Computed values

Formula  Symmetry  Method  Bulk modulus B [GPa]  observed
Bi₂CaO₆  P4₂/mnm  r2SCAN  123  -
LiN₂P  P4₁2₁2  r2SCAN  142  -
nickelous carbonate  R-3c  r2SCAN+U  146  bulk modulus 131 GPa
cadmium germanium nitride  Pna2₁  r2SCAN+rVV10  167  -
SrCdGe  Pnma  r2SCAN+rVV10  51  -
CoFe₂Sn  Cmcm  r2SCAN  119  -
Li₄NbO₅  P1  r2SCAN  83  -
Fe2CoPt  P4/mmm  r2SCAN  206  -